Simulation summary

## Co₄TaTi₃ (R-3m)
DFT-PBEsol results
average DOS within approximately ±0.2 eV of the Fermi level: 1.038 states/eV per atom

## InAu₅ (P2/m)
DFT (r2SCAN) results
average DOS within approximately ±0.2 eV of the Fermi level: 0.285 states/eV per atom
energy difference ΔE with respect to the R32 phase: 3.33 meV per atom

## IrZrSi (P-62m)
r2SCAN+SOC results
average DOS within approximately ±0.2 eV of the Fermi level: 0.421 states/eV per atom

## B1 titanium carbide, +1% strain applied along the [110] axis
DFT (r2SCAN) results
average DOS within approximately ±0.2 eV of the Fermi level: 0.128 states/eV per atom
E_strain: 1.308 meV per atom
stress along the uniaxial loading direction (positive for tension): 4.385 GPa

## BiBa₃As₄ (Immm), under uniaxial strain of +2.25% in the [001] direction, other dimensions fixed
HISS results
remark: doubtful
average DOS within approximately ±0.2 eV of the Fermi level: 0.191 states/eV per atom

## CrS (P63/mmc), -1.2% biaxial strain in the (0001) plane
PBEsol+SOC results
average DOS within approximately ±0.2 eV of the Fermi level: 0.723 states/eV per atom
highest spin moment of any atom: 2.264 μ_B
largest absolute orbital contribution to an atom's magnetic moment: 0.020 μ_B
experiment: unstrained CrS (monoclinic, C2/c): ordered moment 3.4 μB (for Cr, neutron diffraction)

## ZnIrCrTi (F-43m), under uniaxial strain of -3% in the [001] direction, other dimensions fixed
r2SCAN-L results
average DOS within approximately ±0.2 eV of the Fermi level: 0.227 states/eV per atom
mean Fermi velocity ⟨vF⟩: 2.149 10⁵ m/s
spin polarization near EF: -38.93 %
highest spin moment of any atom: 3.039 μ_B
stress along the uniaxial loading direction (positive for tension): -8.178 GPa

## A15 V3Ge (Pm-3n)
DFT (LDA) results
average DOS within approximately ±0.2 eV of the Fermi level: 1.582 states/eV per atom

## Cr₂VNb₂N₅ (R3m)
DFT-PBEsol results
remark: doubtful: the average over energy may be far from the value at the Fermi level itself, and can even change the other way
average DOS within approximately ±0.2 eV of the Fermi level: 0.498 states/eV per atom

## La₄GeAsTe₂ (P2/m), ε_biax = -0.5% in the (010) plane
DFT-PBEsol results
average DOS within approximately ±0.2 eV of the Fermi level: 0.334 states/eV per atom
E_strain: 0.584 meV per atom
direction-averaged in-plane stress σip (positive for tension): -0.599 GPa

## Al₄SnRhSc (P4/mmm), ε_biax = -1% in the (100) plane
SOGGA results
average DOS within approximately ±0.2 eV of the Fermi level: 0.338 states/eV per atom
E_strain: 2.667 meV per atom
direction-averaged in-plane stress σip (positive for tension): -2.396 GPa

## VNbN₂ (Pmm2), +1% strain applied along the [010] axis
DFT (r2SCAN) results
average DOS within approximately ±0.2 eV of the Fermi level: 0.108 states/eV per atom
E_strain: 1.556 meV per atom
stress along the uniaxial loading direction (positive for tension): 5.361 GPa